Calculated properties

## bare Mo(110), surface Mo atom (bonded to 10 Mo, and to N of the adsorbate; 0.1 Å above the adsorbate-free surface's top heavy atom; one of 2 alike) beside intact adsorbed imidazole, coverage 0.89 per nm²
r2SCAN ΔSCF on r2SCAN+rVV10 geometries results
remark: its lab check passed, but had no case like this
Mo 3d5/2 BE (vs. EF, one-point calibration to experiment): 227.83 eV
Mo 3d5/2 binding energy shift relative to the substrate peak: -0.06 eV
initial-state term of ΔEB(Mo 3d5/2) relative to the substrate line: 0.05 eV
final-state contribution to the Mo 3d5/2 core-level shift relative to the substrate peak: -0.11 eV